trinickel aluminide (Ni₃Al) (Pm3̄m), S diffusing interstitially, under 1 bar of S2, as if the solution stayed dilute and no compound formed
functional: PBEsol + harmonic transition-state theory on rescaled r²SCAN geometries and vibrations
remark: not checked against measurements; run without spin, though r2SCAN would give the crystal moments
log10 permeability in atoms/(m·s) at 100 °C: -8.3
log10 permeability in atoms/(m·s) at 400 °C: 3.3
log10 permeability in atoms/(m·s) at 800 °C: 8.8

tungsten carbide (WC) (P6̄m2), N diffusing interstitially, at rest N takes a site of C and pushes that atom out, in the fastest direction, nearly isotropic, under 1 bar each of NH3 and H2, as if the solution stayed dilute and no compound formed
functional: PBEsol + harmonic transition-state theory on rescaled r²SCAN geometries and vibrations
remark: not checked against measurements; a lower path may have been missed
log10 permeability in atoms/(m·s) at 100 °C: -71.0
log10 permeability in atoms/(m·s) at 400 °C: -28.5
log10 permeability in atoms/(m·s) at 800 °C: -8.6